clean W(110), reaction C3H7O* + H2O → iPrOH + OH* at a full inhibitor layer of isopropanol (bound by iPrOH → C3H7O* + ½ H2; 4.0 per nm²), 1.48 nm² cell; RPBE//r2SCAN+rVV10 (remark: r2SCAN+rVV10 missed its lab check on layers' densities and losses; the top comes before the co-reactant splits); transition-state energy relative to the separated reactants 0.25 eV
clean Ru(0001), reaction Ru(tmm)(CO)3 → Ru(tmm)(CO)3* (between the inhibitors; Ru(tmm)(CO)3 = tricarbonyl(trimethylenemethane)ruthenium) at a full inhibitor layer of (dimethylamino)dimethyl(octyl)silane (bound by SiMe2(nOct)(NMe2) → SiC12H28N* + ½ H2; 1.9 per nm²), less one molecule per cell,, 1.57 nm² cell; optB88-vdW//r2SCAN+rVV10 (remark: not checked against measurements; the reference layer relaxed to a lower form; the top may be a constrained point on the way into the layer); transition-state energy relative to the separated reactants -0.02 eV; reaction barrier from the adsorbed state 0.56 eV
bare Cu(111), reaction RuCpEt(CO)2 → Ru(C5H5)Et(CO)* + CO* (RuCpEt(CO)2 = dicarbonyl(cyclopentadienyl)(ethyl)ruthenium) at a full inhibitor layer of butanethiol (bound by BuSH → C4H9S* + ½ H2; 6.1 per nm²), less one molecule per cell,, 1.48 nm² cell; rev-vdW-DF2//r2SCAN+rVV10 (remark: not checked against measurements); transition-state energy relative to the separated reactants 2.72 eV; reaction barrier from the adsorbed state 3.18 eV; ΔE_TS, inhibited minus uninhibited surface, each at its best site 2.89 eV; final-state energy with products adsorbed, relative to reactants at infinite separation 2.52 eV
OH-terminated amorphous Ta2O5 (4.7 OH nm⁻²), reaction O-H* + Ru(cymene)(chd) → O-Ru(cymene)(chd·H)* (Ru(cymene)(chd) = (1,3-cyclohexadiene)(p-cymene)ruthenium), 1.27 nm² cell, gas at 10 Pa; transition-state theory on r2SCAN+rVV10 (remark: this method missed its lab check on sticking probabilities; a lower path may exist; one patch of a glass that a learned potential made; other bonds change too; the slab has a lower form); log10 of the back-reaction rate constant in s⁻¹ at 250 °C 9.0